Simulation summary

Crystal  Symmetry  Case  Method  Remark  Result
MgF<sub>2</sub>  -  film, in (110) orientation,, thickness ≈ 10 Å, Cl substituted for the outermost F  HSE06  -  IP 7.37 eV
cubic NbW<sub>2</sub>Mo (110)  F-43m  d<sub>slab</sub> = 9.0 Å  WC  doubtful  electronic DOS in a window of about ±0.2 eV centered on the Fermi energy 0.683 states/eV per atom
BaSn2Te3  C2/c  (010) surface, 9.9 Å film  r2SCAN  -  electron affinity (EA) 3.27 eV
orthorhombic AgS<sub>2</sub>  Fmmm  -  r2SCAN+rVV10  -  electronic DOS in a window of about ±0.2 eV centered on the Fermi energy 0.141 states/eV per atom
orthorhombic Pb<sub>2</sub>SSe (010)  Fmmm  d<sub>slab</sub> = 15.0 Å  r2SCAN+rVV10  -  IP 4.59 eV
BaReF6  R-3m  -  SevenNet-0 (machine-learned potential)  without LO-TO splitting  top zone-centre optical mode 584 cm-1
monoclinic Cd<sub>2</sub>HgSe<sub>3</sub>  Cm  neutral interstitial selenium, 30-atom host supercell, chemical potentials taken from the elemental phases  PBEsol  doubtful: it relaxed to a cell whose proportions differ from the given one's by over 8%  formation enthalpy 1.37 eV
orthorhombic Sc<sub>2</sub>Pd<sub>2</sub>Ga (100)  Immm  d<sub>slab</sub> = 8.5 Å  HSE06  -  work function Φ 4.06 eV